melt-quenched amorphous InGaZnO4 (quench rate 270 K/ps), O atom (bonded to 3 In and 1 Ga; 2.98 Å from the defect) at an O vacancy holding two H (charge 0; as two H on metals; the missing O was bonded to 2 In, 1 Ga and 1 Zn; nearest metals Ga at 1.8 Å, In at 2.2 Å, In at 2.3 Å, Zn at 2.3 Å and In at 3.6 Å) by r²SCAN (remark: such values missed their lab check; a learned potential made the glass) → quadrupole coupling C_Q of ¹⁷O -1.83 MHz, field-gradient asymmetry η 0.87
amorphous mixed oxide of indium, gallium and zinc in the atomic proportions 5:1:3, O atom (bonded to 1 In and 2 Zn at 1.87 to 2.15 Å), defect-free, quenched sample 2 by LAK on r²SCAN geometries (remark: such values missed their lab check; a learned potential made the glass) → quadrupole coupling C_Q of ¹⁷O 2.36 MHz
amorphous mixed oxide of indium, gallium and zinc in the atomic proportions 3:2:1, O atom (bonded to 2 In, 1 Ga and 1 Zn at 1.97 to 2.20 Å), defect-free, quenched sample 2 by r²SCAN (remark: such values missed their lab check; a learned potential made the glass; the sign means little, as η is near 1) → quadrupole coupling C_Q of ¹⁷O 1.69 MHz, field-gradient asymmetry η 0.98
amorphous In-Zn oxide (In:Zn = 2:1), O atom (bonded to 2 In and 1 Zn; 3.90 Å from the defect) at interstitial H (charge -1; as a hydroxyl; nearest metals In at 2.5 Å, Zn at 2.6 Å, In at 2.7 Å, In at 2.9 Å and In at 2.9 Å) by LAK on r²SCAN geometries (remark: such values missed their lab check; a learned potential made the glass; it may ionize in a larger cell; metals trap two of the electrons, and in HSE06 such forms are almost never as stable as charge +1; includes a lasting rearrangement of the glass) → quadrupole coupling C_Q of ¹⁷O 5.10 MHz